First-principles data

compound  space group  system  theory  remark  result  measured
CsTaP2O8  C2/m  -  r2SCAN  -  a 8.741 Å; b 5.245 Å; unit-cell parameter c 8.884 Å  -
CrPd3Au2  C2/m  Mo substituting for Cr, 1 in 6  r2SCAN  not the ground state; doubtful  a 4.041 Å; b 12.15 Å; unit-cell parameter c 7.684 Å; average of the 12 shortest interatomic distances from the doping site 2.757 Å; lattice volume change on a per-atom basis 0.151 %  -
tetragonal MnHf4  I4/m, #87  -  MS0  -  mean density of states in a window of roughly ±0.4 eV centred on EF 0.929 states/eV per atom  -
tetragonal TiRb2Cl4Br2  I4/mmm, #139  (100)-oriented surface, thickness t = 7.1 Å  r²SCAN+D3(BJ)-ATM  -  surface energy σ 0.2 J/m²  -
HgZnS2  Pmn21  (010) surface, 8.0 Å film  LDA  -  computed lowest direct bandgap 1.310 eV  -
tetragonal Sn3SiO8  P-4m2, #115  -  HSE06  doubtful: the cell and its end members may not have kept one structure  SiO2–SnO2 mixing energy (Fd-3m endmembers as reference) 25.29 meV atom⁻¹  -
tetragonal Al3MgSr  I-4m2, #119  neutral Al interstitial (Al_i), 45 atoms per supercell  PBEsol  -  mean density of states in a window of roughly ±0.4 eV centred on EF 0.335 states/eV per atom  -
trigonal Cu4NaS4  P-3m1, #164  -  PBEsol  -  a 3.774 Å; unit-cell parameter c 12.02 Å  a = 3.83, c = 12.07 Å
orthorhombic vanadium(II) sulfide (VS)  Pnma, #62  (010)-oriented surface, thickness t = 6.3 Å  HSE06  -  computed band gap 0.0 eV  -
monoclinic Pd2Pt6Ca2P  Cm, #8  Ag-for-Pt substitution (AgPt) (8-fold site), 1/18 substitution  r2SCAN  -  mean density of states in a window of roughly ±0.4 eV centred on EF 0.451 states/eV per atom  -
tetragonal AlGaCo4Ti2  P4/mmm, #123  Pb-for-Al substitution (PbAl), 1/4 substitution  BEEF-vdW  -  mean density of states in a window of roughly ±0.4 eV centred on EF 0.503 states/eV per atom; electron spin polarization in an energy window around EF 52.30 %; total magnetic moment per cell 9.005 μB; maximum spin magnetic moment on a single atom 0.786 μB  -
Pd8AuZn2  C2/m  (001) surface, 5.9 Å film  HSE12  -  WF 4.7 eV  -